First-principles data

At the r²SCAN and HSE06 level, orthorhombic EuSeO<sub>3</sub>Cl (Pnma, no. 62) shows a high-frequency dielectric constant ε<sub>∞</sub> of 3.15, an ionic dielectric constant of 5.75, a refractive index n of 1.78, a birefringence magnitude of 0.117, a below-gap reflectance of 0.078 and a high-frequency polarizability α<sub>∞</sub> of 11.6 Å³ per formula unit.
According to r²SCAN, Cu2SrBaSe2F2 (P4mm, tetragonal) has a high-frequency dielectric constant ε<sub>∞</sub> of 5.42, an ionic dielectric constant of 7.29, a refractive index n of 2.33, a birefringence magnitude of 0.396, a below-gap reflectance of 0.159 and a high-frequency polarizability α<sub>∞</sub> of 21.9 Å³ per formula unit.
According to r²SCAN, monoclinic Ba<sub>5</sub>Nb<sub>2</sub>O<sub>11</sub> (C2/c, no. 15) (remark: has imaginary modes) has a high-frequency dielectric constant ε<sub>∞</sub> of 4.03, a refractive index n of 2.01, a birefringence magnitude of 0.041, a below-gap reflectance of 0.112, a high-frequency polarizability α<sub>∞</sub> of 35.0 Å³ per formula unit and a highest polar LO phonon frequency of 799 1/cm.
At the HSE06 level, monoclinic Ba<sub>2</sub>Sr<sub>3</sub>CaTe<sub>6</sub> (barium strontium calcium telluride) (C2/m, no. 12) shows a high-frequency dielectric constant ε<sub>∞</sub> of 5.41, a refractive index n of 2.33, a birefringence magnitude of 0.003, a below-gap reflectance of 0.159 and a high-frequency polarizability α<sub>∞</sub> of 65.3 Å³ per formula unit.
According to HSE06, monoclinic K<sub>3</sub>SnHF<sub>8</sub> (C2/c, no. 15) has a high-frequency dielectric constant ε<sub>∞</sub> of 1.87, a refractive index n of 1.37, a birefringence magnitude of 0.018, a below-gap reflectance of 0.024 and a high-frequency polarizability α<sub>∞</sub> of 11.2 Å³ per formula unit.
At the HSE06 level, tetragonal Mg<sub>4</sub>MnSe<sub>5</sub> (magnesium manganese selenide) (I-4, no. 82) shows a high-frequency dielectric constant ε<sub>∞</sub> of 4.44, a refractive index n of 2.11, a birefringence magnitude of 0.000, a below-gap reflectance of 0.127 and a high-frequency polarizability α<sub>∞</sub> of 32.9 Å³ per formula unit.
At the r²SCAN level, beta-Al<sub>2</sub>Ca<sub>3</sub>N<sub>4</sub> shows a high-frequency dielectric constant ε<sub>∞</sub> of 5.06, an ionic dielectric constant of 11.7, a refractive index n of 2.25, a birefringence magnitude of 0.040, a below-gap reflectance of 0.148 and a high-frequency polarizability α<sub>∞</sub> of 16.4 Å³ per formula unit.
According to HSE06, half-Heusler SnPtTh has a high-frequency dielectric constant ε<sub>∞</sub> of 19.2, a refractive index n of 4.38, a birefringence magnitude of 0.000, a below-gap reflectance of 0.395 and a high-frequency polarizability α<sub>∞</sub> of 16.1 Å³ per formula unit.
Measurements on Zr3N4 (phase not stated) find a refractive index of 3.2. According to r²SCAN, c-Zr<sub>3</sub>N<sub>4</sub> (I-43d, no. 220) has a high-frequency dielectric constant ε<sub>∞</sub> of 11.2, an ionic dielectric constant of 32.8, a refractive index n of 3.35, a birefringence magnitude of 0.000, a below-gap reflectance of 0.292 and a high-frequency polarizability α<sub>∞</sub> of 14.4 Å³ per formula unit.
When ZnO (P63mc) is measured, the electronic permittivity is 3.73 and the refractive index is 2.1 (at 525 nm, approximate, for 500-550 nm). When ZnO (zincite, P63mc) is measured, the size of the birefringence is 0.016 (at 589 nm, uniaxial positive). According to HSE06, rhombohedral ZnO (zinc oxide) (R3m, no. 160) has a high-frequency dielectric constant ε<sub>∞</sub> of 3.76, a refractive index n of 1.94, a birefringence magnitude of 0.008, a below-gap reflectance of 0.102 and a high-frequency polarizability α<sub>∞</sub> of 2.70 Å³ per formula unit.
At the HSE06 level, orthorhombic SrNiC<sub>2</sub> (strontium nickel carbide) (Amm2, no. 38) shows a high-frequency dielectric constant ε<sub>∞</sub> of 8.71, a refractive index n of 2.95, a birefringence magnitude of 0.795, a below-gap reflectance of 0.244 and a high-frequency polarizability α<sub>∞</sub> of 9.64 Å³ per formula unit.
According to r²SCAN, orthorhombic Ba<sub>5</sub>Sc<sub>6</sub>O<sub>14</sub> (barium scandium oxide) (Cmc2<sub>1</sub>, no. 36) has a high-frequency dielectric constant ε<sub>∞</sub> of 3.43, an ionic dielectric constant of 9.56, a refractive index n of 1.85, a birefringence magnitude of 0.014, a below-gap reflectance of 0.089 and a high-frequency polarizability α<sub>∞</sub> of 49.1 Å³ per formula unit.
At the r²SCAN level, Sr2PbO4 (Pbam) shows a high-frequency dielectric constant ε<sub>∞</sub> of 4.25, an ionic dielectric constant of 9.32, a refractive index n of 2.06, a birefringence magnitude of 0.127, a below-gap reflectance of 0.120 and a high-frequency polarizability α<sub>∞</sub> of 13.6 Å³ per formula unit.
According to HSE06, demicheleite-(Br) (BiSBr) (Pnma, no. 62) has a high-frequency dielectric constant ε<sub>∞</sub> of 7.26, a refractive index n of 2.69, a birefringence magnitude of 0.480, a below-gap reflectance of 0.210 and a high-frequency polarizability α<sub>∞</sub> of 13.2 Å³ per formula unit.
According to HSE06, SbSBr (Pnma) has a high-frequency dielectric constant ε<sub>∞</sub> of 7.25, a refractive index n of 2.69, a birefringence magnitude of 0.707, a below-gap reflectance of 0.210 and a high-frequency polarizability α<sub>∞</sub> of 13.0 Å³ per formula unit.
According to r²SCAN, cubic Ba<sub>2</sub>LuNbO<sub>6</sub> (barium lutetium niobium oxide) (Fm-3m, no. 225) (remark: has imaginary modes) has a high-frequency dielectric constant ε<sub>∞</sub> of 4.54, an ionic dielectric constant of 41.2, a refractive index n of 2.13, a birefringence magnitude of 0.000, a below-gap reflectance of 0.130 and a high-frequency polarizability α<sub>∞</sub> of 19.1 Å³ per formula unit.
At the r²SCAN and r²SCAN+rVV10 level, monoclinic BaCa<sub>5</sub>Te<sub>6</sub> (barium calcium telluride) (C2/m, no. 12) shows a high-frequency dielectric constant ε<sub>∞</sub> of 5.87, an ionic dielectric constant of 5.89, a refractive index n of 2.42, a birefringence magnitude of 0.002, a below-gap reflectance of 0.173 and a high-frequency polarizability α<sub>∞</sub> of 60.0 Å³ per formula unit.
As measured, V2Cu2O7 (C2/c) has a refractive index of 2.055 (β, at 589 nm). According to r²SCAN and HSE06, ziesite (V<sub>2</sub>Cu<sub>2</sub>O<sub>7</sub>) has a high-frequency dielectric constant ε<sub>∞</sub> of 4.11, an ionic dielectric constant of 4.23, a refractive index n of 2.03, a birefringence magnitude of 0.210, a below-gap reflectance of 0.115 and a high-frequency polarizability α<sub>∞</sub> of 17.8 Å³ per formula unit.
At the r²SCAN and r²SCAN+rVV10 level, monoclinic Tl<sub>2</sub>Sn<sub>2</sub>S<sub>5</sub> (thallium tin sulfide) (C2/c, no. 15) shows a high-frequency dielectric constant ε<sub>∞</sub> of 7.29, an ionic dielectric constant of 11.4, a refractive index n of 2.70, a birefringence magnitude of 0.227, a below-gap reflectance of 0.211 and a high-frequency polarizability α<sub>∞</sub> of 37.8 Å³ per formula unit.
Measurements on Er2SiO5 (C2/c) find a refractive index of 1.825 (at 589 nm, greatest principal value). At the HSE06 level, X2-Er<sub>2</sub>SiO<sub>5</sub> (C2/c, no. 15) shows a high-frequency dielectric constant ε<sub>∞</sub> of 3.17, a refractive index n of 1.78, a birefringence magnitude of 0.021, a below-gap reflectance of 0.079 and a high-frequency polarizability α<sub>∞</sub> of 10.4 Å³ per formula unit.
According to r²SCAN, spinel Rh<sub>2</sub>MgO<sub>4</sub> has a high-frequency dielectric constant ε<sub>∞</sub> of 6.08, an ionic dielectric constant of 3.58, a refractive index n of 2.47, a birefringence magnitude of 0.000, a below-gap reflectance of 0.179 and a high-frequency polarizability α<sub>∞</sub> of 11.7 Å³ per formula unit.
At the r²SCAN level, alpha-ZrBa<sub>2</sub>F<sub>8</sub> shows a high-frequency dielectric constant ε<sub>∞</sub> of 2.52, an ionic dielectric constant of 7.82, a refractive index n of 1.59, a birefringence magnitude of 0.027, a below-gap reflectance of 0.051 and a high-frequency polarizability α<sub>∞</sub> of 13.0 Å³ per formula unit.
At the r²SCAN level, HgTiO3 (R-3c) (remark: has imaginary modes) shows a high-frequency dielectric constant ε<sub>∞</sub> of 7.60, a refractive index n of 2.76, a birefringence magnitude of 0.127, a below-gap reflectance of 0.219, a high-frequency polarizability α<sub>∞</sub> of 9.37 Å³ per formula unit and a highest polar LO phonon frequency of 678 1/cm.
At the HSE06 level, tetragonal YCaON (P4/mmm, no. 123) shows a high-frequency dielectric constant ε<sub>∞</sub> of 5.42, a refractive index n of 2.33, a birefringence magnitude of 0.243, a below-gap reflectance of 0.159 and a high-frequency polarizability α<sub>∞</sub> of 8.12 Å³ per formula unit.